Simulation summary

phosphosilicate glass with one P to eight Si (modelled as Si32P4O74), one HF molecule
functional: transition-state theory on r²SCAN on r²SCAN+rVV10 geometries
remark: not checked against measurements; the glass is a bond-switching model; uncertain by an order of magnitude or more; a real film may be far more permeable; in some cells a lower path may be missing
lg P at 200 °C (permeability P in mol/(m·s·Pa), dilute permeant, median over 5 cells): -15.8
lg P at 400 °C (permeability P in mol/(m·s·Pa), dilute permeant, median over 5 cells): -15.5
lg P at 900 °C (permeability P in mol/(m·s·Pa), dilute permeant, median over 5 cells): -15.0

organosilicate glass (SiCOH) with 25% of its bridges as Si-CH2-Si (Si32C16O48H32 model), one H2 molecule
functional: transition-state theory on PBE0-D3(BJ) on r²SCAN+rVV10 geometries
remark: not checked against measurements; the glass is a bond-switching model; uncertain by an order of magnitude or more; a real film may be far more permeable; in some cells the top is approximate, as no saddle converged
lg P at 25 °C (permeability P in mol/(m·s·Pa), dilute permeant, median over 5 cells): -17.1
lg P at 200 °C (permeability P in mol/(m·s·Pa), dilute permeant, median over 5 cells): -15.3
lg P at 400 °C (permeability P in mol/(m·s·Pa), dilute permeant, median over 5 cells): -14.4

amorphous HfSiO4, one H2O molecule
functional: transition-state theory on r²SCAN+rVV10
remark: not checked against measurements; a learned potential made the glass; may hold only below about 10^-9 Pa; for the intact gas, which may also react with the glass; uncertain by an order of magnitude or more; a real film may be far more permeable; in some cells a lower path may be missing, or the barrier is only a lower bound for its path, or the gas only turns or shifts at the saddle, or one of the path's saddles is unconfirmed, so the barrier may be too low
lg P at 25 °C (permeability P in mol/(m·s·Pa), dilute permeant, median over 5 cells): -22.5

Si2N2O glass, one triplet O2 molecule
functional: transition-state theory on PBE0-D3(BJ) on r²SCAN+rVV10 geometries
remark: not checked against measurements; a learned potential made the glass; the search can miss sites where the gas takes an electron or reacts; for the intact gas, which may also react with the glass; uncertain by an order of magnitude or more; a real film may be far more permeable; in some cells the gas is partly an ion, which semilocal DFT favours, or the gas reacts beyond the saddle, or another electronic state may be lower, or some of the gas's spin passes to the glass
lg P at 25 °C (permeability P in mol/(m·s·Pa), dilute permeant, median over 5 cells): -79.8
lg P at 200 °C (permeability P in mol/(m·s·Pa), dilute permeant, median over 5 cells): -56.2
lg P at 400 °C (permeability P in mol/(m·s·Pa), dilute permeant, median over 5 cells): -44.2
lg P at 900 °C (permeability P in mol/(m·s·Pa), dilute permeant, median over 5 cells): -31.9